GGA-PBE gives TiSiO4 in P2 (remark: doubtful: it includes the strain energy of another functional's geometry) a formation energy per atom of -2.89 eV per atom.
HSE predicts that ordered Cd₀.₅Mg₀.₅Se in P3m1 has a calculated lowest direct band-gap energy E_dir of 2.379 eV.
PBE+D3(BJ) gives CaF2 in Fm-3m (-3% biaxial strain in the (001) plane, other dimensions held) an energy relative to the unstrained structure of 17.07 meV/atom and an avg. in-plane stress (+ = tension) of -7.031 GPa.
MACE-MPA-0 (machine-learned potential) gives BaPbSO6 in F-43m a formation energy per atom of -1.25 eV per atom.
RPBE predicts that Fe7Co4Ni3 in P4/mmm has a density of states within about 0.4 eV of the Fermi energy of 0.931 states/eV per atom, a spin polarization ratio near the Fermi energy of -64.47 % and a largest local spin magnetic moment μ_spin of 2.791 Bohr magnetons.
PBE+D3(BJ) gives In3GaSe4 in P3m1 (-1% uniaxial strain along [1-100]) a volume of 28.1 A^3/atom.
GGA-PBEsol gives CsSn4As3 in P4/mmm (remark: doubtful) a density of states within about 0.2 eV of the Fermi energy of 0.242 states/eV per atom.
PBE+U predicts that Gd1 Ni1 Pb1 in Pnma has a volume of 21.9 A^3/atom.
PBE+D3(BJ) gives W3MoS6Te2 in Pm (-0.75% biaxial strain in the (001) plane) an orientationally averaged effective hole mass (harmonic average) of 0.906 m_e, an energy relative to the unstrained structure of 1.771 meV/atom and an avg. in-plane stress (+ = tension) of -1.863 GPa.
GGA-PBE gives SrAsFeReO6 in R3 a largest local spin magnetic moment μ_spin of 3.500 Bohr magnetons.
rVV10 gives hcp Ag in P63/mmc (-1.5% biaxial strain in the (11-20) plane) a density of states within about 0.2 eV of the Fermi energy of 0.290 states/eV per atom, a ⟨vF⟩ of 13.13 10⁵ m/s, an energy relative to the unstrained structure of 3.798 meV/atom and an avg. in-plane stress (+ = tension) of -2.036 GPa.
MACE-MPA-0 (machine-learned potential) gives Co1 Fe1 Ru1 Si1 in F4̄3m a volume of 12.2 A^3/atom.